First-principles data

## cesium lithium tungstate (F4̄3m)
r²SCAN results
Poisson's ratio (Hill average): 0.329
longitudinal speed of sound in a polycrystal: 3.614 km/s
transverse speed of sound in a polycrystal: 1.823 km/s
elastic Debye temperature: 219.0 K

## AlMo₃C₂ (P6₃/mmc)
AM05 results
density of states within about 0.4 eV of the Fermi level: 0.730 states/eV per atom

## Al₂SnCuS₅ (P3m1)
LDA results
remark: doubtful: it includes the strain energy of another functional's geometry
formation energy: -0.76 eV/atom

## zinc-blende CdSe (F-43m)
MS2 results
remark: without LO-TO splitting
highest zone-center phonon frequency: 164 cm-1
measured: zone-centre TO phonon = 169 cm⁻¹ (zincblende, 300 K)